{"compound": "6H-SiC", "space_group": "P6_3mc", "system": "P-on-Si substitution (site 3 of 3), 4.17% P", "method": "PBE", "remark": "doubtful", "cell spin magnetic moment [μB]": 0.315, "maximum local spin moment [μB]": 0.011}
{"compound": "ordered GaSe0.75S0.25", "space_group": "P3m1", "system": "Hg-on-Ga substitution (site 2 of 4), 1 in 16", "method": "LDA", "remark": "doubtful: the moment doesn't fit the electron count, so bands are partly filled on this k-mesh", "cell spin magnetic moment [μB]": 0.556, "maximum local spin moment [μB]": 0.029}
{"compound": "α-Si3N4", "space_group": "P31c", "system": "S substituting for N (site 4 of 4), 1 in 16", "method": "PBE+D3", "remark": "doubtful: the moment doesn't fit the electron count, so bands are partly filled on this k-mesh", "cell spin magnetic moment [μB]": 0.884, "maximum local spin moment [μB]": 0.051}
{"compound": "ordered Ga0.75Al0.25As", "space_group": "P3m1", "system": "neutral missing Ga atom (site 2 of 3), 32-atom cell", "method": "PBE+D4", "remark": "doubtful: the moment doesn't fit the electron count, so bands are partly filled on this k-mesh", "cell spin magnetic moment [μB]": 0.856, "maximum local spin moment [μB]": 0.164}
{"compound": "ordered Sn0.5Ge2.5N4", "space_group": "R-3m", "system": "C-on-N substitution (next to 4 Ge), 1 in 16", "method": "PBE", "remark": "doubtful: the moment doesn't fit the electron count, so bands are partly filled on this k-mesh", "cell spin magnetic moment [μB]": 0.570, "maximum local spin moment [μB]": 0.319}
{"compound": "ferroelectric LiTaO3", "space_group": "R3c", "system": "Hg-on-Li substitution, 1 in 8", "method": "optB88-vdW", "cell spin magnetic moment [μB]": 1, "maximum local spin moment [μB]": 0.411}
{"compound": "MgV2O6", "space_group": "C2/m", "system": "neutral interstitial H atom, 27-atom cell", "method": "LDA+U", "cell spin magnetic moment [μB]": 0.999, "maximum local spin moment [μB]": 0.972}
{"compound": "YAl3O6", "space_group": "R3", "system": "Ge substituting for Al (site 1 of 3), 8.33% Ge", "method": "mBJ", "cell spin magnetic moment [μB]": 1, "maximum local spin moment [μB]": 0.430}
{"compound": "Al4GeO8", "space_group": "C2/m", "system": "neutral missing Al atom (4-fold site), 26-atom cell", "method": "PBEsol", "cell spin magnetic moment [μB]": 3, "maximum local spin moment [μB]": 0.538}
{"compound": "Ga3AlO6", "space_group": "R3", "system": "neutral Ga vacancy (site 1 of 3), 40-atom cell", "method": "PBE+D3", "cell spin magnetic moment [μB]": 3, "maximum local spin moment [μB]": 0.421}
{"compound": "2H β-GaSe", "system": "Sb-on-Se substitution, 1 in 16", "method": "r²SCAN+D3(BJ)", "remark": "doubtful", "cell spin magnetic moment [μB]": 0.001, "maximum local spin moment [μB]": 0.000}
{"compound": "NaLiNb2O6", "space_group": "R3", "system": "neutral interstitial Li, 40-atom cell", "method": "PBE", "cell spin magnetic moment [μB]": 1, "maximum local spin moment [μB]": 0.194}
{"compound": "Na3BN2", "space_group": "P2_1/c", "system": "neutral missing Na atom (11-fold site), 24-atom cell", "method": "PBE", "remark": "doubtful", "cell spin magnetic moment [μB]": 0.999}
{"compound": "YAlO3", "space_group": "R32", "system": "Mg substituting for Al, 1 in 8", "method": "r²SCAN", "cell spin magnetic moment [μB]": 1, "maximum local spin moment [μB]": 0.097}
{"compound": "MoSeTe", "space_group": "P-6m2", "system": "Sb-on-Te substitution, 1 in 8", "method": "r²SCAN+rVV10", "remark": "doubtful: the moment doesn't fit the electron count, so bands are partly filled on this k-mesh", "cell spin magnetic moment [μB]": 0.750, "maximum local spin moment [μB]": 0.102}
{"compound": "MoS2", "system": "Fe-on-Mo substitution in a sheet, 25% Fe", "method": "PW91", "cell spin magnetic moment [μB]": 2, "maximum local spin moment [μB]": 1.817}
{"compound": "ordered AlSe0.5S0.5", "space_group": "P-6m2", "system": "Sb-on-Se substitution, under -2.25% of biaxial strain in the (0001) plane, 1 in 8", "method": "PBE+D3(BJ)", "remark": "doubtful: the moment doesn't fit the electron count, so bands are partly filled on this k-mesh", "cell spin magnetic moment [μB]": 0.556, "maximum local spin moment [μB]": 0.146}
{"compound": "sinoite (Si2N2O)", "system": "Bi-on-Si substitution, 25% Bi", "method": "PBE", "cell spin magnetic moment [μB]": 1, "maximum local spin moment [μB]": 0.165}
{"compound": "ordered Cd0.25Zn0.75O", "space_group": "P3m1", "system": "N-on-O substitution (site 1 of 4), 25% N", "method": "WC", "remark": "doubtful", "cell spin magnetic moment [μB]": 0.275, "maximum local spin moment [μB]": 0.137}
{"compound": "TiGe3O8", "space_group": "Cmmm", "system": "N substituting for O (site 2 of 3), 1 in 16", "method": "PBEsol", "remark": "doubtful", "cell spin magnetic moment [μB]": 1, "maximum local spin moment [μB]": 0.308}
{"compound": "SrF2", "space_group": "I4/mmm", "system": "neutral missing Sr atom, under -2.25% of biaxial strain in the (001) plane, 24-atom cell", "method": "PBEsol+D3(BJ)", "cell spin magnetic moment [μB]": 2, "maximum local spin moment [μB]": 0.177}
{"compound": "ordered AlAs0.75Sb0.25", "space_group": "Pmm2", "system": "Te-on-Sb substitution, 1 in 4", "method": "PBEsol", "remark": "doubtful", "cell spin magnetic moment [μB]": 0.084, "maximum local spin moment [μB]": 0.001}
{"compound": "dolomite (CaMgC2O6)", "system": "neutral missing C atom, 40-atom cell", "method": "PBEsol", "cell spin magnetic moment [μB]": 2, "maximum local spin moment [μB]": 0.549}
{"compound": "ordered Hf0.5Ti0.5O2", "space_group": "I-4m2", "system": "neutral missing Hf atom, 30-atom cell", "method": "optB86b-vdW", "cell spin magnetic moment [μB]": 4, "maximum local spin moment [μB]": 1.015}